Calculated properties

(101)-oriented alpha-cristobalite SiO2 with 4.9 Q3 Si-OH surface sites per nm², band of the antisymmetric Si-O stretch of O bonded to two Si (one mode per cell) at the reacting site after the step O-H* + Si(nPr)Cl3 → O-Si(nPr)Cl2* + HCl, supercell cross-section 1.6 nm² | GGA-PBEsol (remark: not checked against measurements; the product may have lower forms) | IR intensity per cell with the field normal to the surface: 300 km/mol
clean Si(111)-2×2 with adatoms, band of the symmetric Si-H stretch of SiH2 bonded to Cl and Si (one mode per cell) at the reacting site after the step SiH2Cl2(g) → SiH2Cl* + Cl* (at an adatom and the nearest rest atom (bare Si and bare Si)), 1.5 nm² cell | GGA-PBEsol (remark: not checked against measurements; the product may have lower forms) | IR intensity per cell with the field normal to the surface: 4.6 km/mol